Computed values

| crystal | symmetry | functional | calculated energy gap [eV] |
|---|---|---|---|
| InGaAlN3 | P3m1 | PBEsol | 0.7 |